Simulation summary

According to r2SCAN+rVV10, the reaction HfCl4 → HfCl3* + Cl* on clean Cu(100) (supercell area of 1.01 nm²) (remark: this method missed its lab check on barriers) has a barrier height measured from the adsorbed state of 0.35 eV and a transition-state energy relative to the separated reactants of -1.36 eV.
At the r2SCAN+rVV10 level, MoCl5 adsorbed on a full inhibitor layer of butanethiol (bound by BuSH → C4H9S* + ½ H2; 5.6 per nm²) on clean TiN(100) (supercell area of 1.78 nm²) (remark: the adsorbed precursor is ionized, so this holds only at about one per cell; the reference layer relaxed to a lower form) shows a shortest Cl–H distance between the molecule and an inhibitor (Cl in the molecule, H in the inhibitor) of 2.67 Å, a Mo height of the precursor above the pristine layer's top heavy atom of 2.8 Å and a sum of the Bader net atomic charges over the adsorbed molecule of -0.54 e.
According to BEEF-vdW on rescaled rev-vdW-DF2 geometries, a substitutional Mo impurity at a lattice site 2.2 Å beneath the (110) surface of Nb (remark: the same calculation in rev-vdW-DF2 missed its lab check on pure metals) has a substitution energy E_sub (Mo on the Nb site, elemental solid reference states) of -0.18 eV and an E_seg (vs. equivalent site 4.6 Å deep, negative when this site is preferred) of 0.08 eV.
According to transition-state theory on ωB97M-V//r2SCAN+rVV10, the reaction Si-H* + SiMe3(NMe2) → Si-SiMe3* + HNMe2 (SiMe3(NMe2) = (dimethylamino)trimethylsilane) on (2×1)-reconstructed Si0.5Ge0.5(100) with each dimer atom capped by one H (surface cell area 1.22 nm², p = 10 Pa) (remark: r2SCAN+rVV10 missed its lab check on sticking probabilities; one random arrangement of the alloy; with estimated vibrations) has a log10 of the site-normalized net reaction rate in s⁻¹ at 150 °C, with competing channels neglected of -13.3, a log10 of the site-normalized net reaction rate in s⁻¹ at 250 °C, with competing channels neglected of -11.1, a log10 of the site-normalized net reaction rate in s⁻¹ at 350 °C, with competing channels neglected of -9.6 and a log10 of the site-normalized net reaction rate in s⁻¹ at 450 °C, with competing channels neglected of -8.5.
At the PBE0-D3(BJ)//ωB97X-D3(BJ) level, the gas-phase protolysis InCl3 + HCOOH → In(HCOO)Cl2 + HCl (remark: the same calculation in ωB97M-V missed its lab check on activation energies; the saddle lies below the separated products) shows a ΔH‡(298 K) relative to separated reactants on the singlet surface of -4.7 kJ/mol.
At the PBEsol + Boltzmann transport level, NiSc in No. 221 (remark: the same calculation in r2SCAN missed its lab check) shows a λ_mfp at 295 K, from ρλ/ρ_e-ph of 8.70 nm and a current-weighted electron MFP at 295 K of 8.95 nm.
According to hybrid DFT (HSE06), As on Si's site in β-Si3N4 in P63/m (net spin 0 μB at charge +1 and 1 μB at charge 0) (remark: one charge is never the lowest (negative U); such values missed their lab check) has a 0 K emission peak width (FWHM) for capture of a VBM hole by the 0 charge state of 0.71 eV.
According to PBE0-D3(BJ), gaseous Ru(guan)2 (guan: N,N'-diisopropyl-2-dimethylamidoguanidinato) has a Ru-N bond distance, center to ligand of 2.075 Å, a q_IAO of the central Ru of 0.68 e and a net Bader charge on the Ru center of 0.96 e.
According to PBE0-D3(BJ), gaseous Ga(CH2tBu)Cl2 has an electric dipole moment of 3.44 D, a highest occupied molecular orbital (HOMO) energy of -8.32 eV, a theoretical E_gap (HOMO-LUMO) of 7.21 eV, an E_ZPE of 398.9 kJ/mol, a standard-state entropy at 298 K of 446 J/(mol K) and a harmonic wavenumber of the strongest infrared band of 420 cm^-1.
At the harmonic transition-state theory on optB88-vdW//rev-vdW-DF2 level, the reaction Ni(CH3C(O)CHC(CH2)O)(acac)* → Ni(acac)* + CH3C(O)CHC(CH2)O* on Ni/Si-terminated NiSi(111) (acac: acetylacetonate) (remark: the same calculation in rev-vdW-DF2 missed its lab check on barriers; close to its periodic image, so may depend on the cell's size; the surface itself rearranges; the barrier may be too low, as DFT didn't follow the whole path) shows a log10 of the forward rate constant in s⁻¹ at 200 °C of 5.9, a log10 of the forward rate constant in s⁻¹ at 300 °C of 7.1 and a log10 of the forward rate constant in s⁻¹ at 400 °C of 7.9.
According to HSE06 on r2SCAN+rVV10 geometries, a free-standing (100) film of 6 cation layers cut from monoclinic (P21/c) Hf0.5Zr0.5O2 (Hf and Zr in alternate planes, at +3% biaxial strain, bare) (remark: not checked against measurements) has a surface energy σ (mean of both faces, relative to the equally strained crystal) of 1.60 J m-2, an energy above the unstrained bulk P21/c phase of 560.6 meV per cation, an E_rel of the parent bulk at equal strain (ref. unstrained bulk m-phase, P21/c) of 76.6 meV per cation and an absolute vacuum-level difference between the two surfaces of 0.00 eV.
According to hybrid DFT (HSE06), a substitutional nitrogen impurity (N_O) in amorphous InGaZnO4 (avg. of 3 sites, 2 Ga + 1 Zn around the substituted O position) (remark: a learned potential made the glass; not checked against measurements, and a related check on crystals missed; the RPA puts such levels lower in energy) has a (+/-) CTL below the CBM of 0.86 eV.